DFT results

Calculations on AgIn7Ga24O48 [P1] with HSE yield a magnetic moment of 0.00 μB/atom.
With r²SCAN, we obtain for the (120) surface of CaBe2Al2N4 [P4/m] a surface energy of 1.63 J/m2.
With r²SCAN, we obtain for InAs3O6 [P-1] a bulk modulus of 13 GPa.
Calculations on RhGeTe [Pbca] with r²SCAN yield a bulk modulus of 119 GPa.
With HSE, we obtain for GdHf3Ti7PO24 [P1] a calculated band gap of 4.73 eV.
With r²SCAN, we obtain for Fe14Ru4IrGa4Te4 [P4/mmm] a mean surface energy of the equilibrium shape of 0.98 J/m², a share of the equilibrium shape on its main form of face of 61 %, a flatness of the equilibrium shape of 1, an elongation of the equilibrium shape of 1.53, a sphericity of the equilibrium shape of 0.88 and a formation energy of a 5 nm particle of 0.132 eV per atom.
With derived from HSE06, and from the study of self-trapping (r2SCAN+rVV10, with the carrier's self-interaction removed), with any spin-orbit correction, we obtain for oxammite ((NH4)2C2O4·H2O) a calculated band gap, with any spin-orbit shift, less the depth of the self-trapped hole's level of 1.66 eV.
Calculations on the (110) surface of Ni3Al2Ge [P4/mmm] (spin-paired calculation) with r²SCAN yield a work function of 4.74 eV.